{"compound": "the gas-phase reaction SiH3(NsBu2) + HF → SiH3F + HNsBu2", "method": "transition-state theory on ωB97M(2)//PBE0-D3(BJ)", "remark": "not checked against measurements; the barrier from the reactants' complex may be much higher", "decadic logarithm of the rate per molecule (s⁻¹) at T = 200 °C with 100 Pa of the co-reactant": 0.6, "decadic logarithm of the rate per molecule (s⁻¹) at T = 300 °C with 100 Pa of the co-reactant": 0.8, "decadic logarithm of the rate per molecule (s⁻¹) at T = 400 °C with 100 Pa of the co-reactant": 0.9}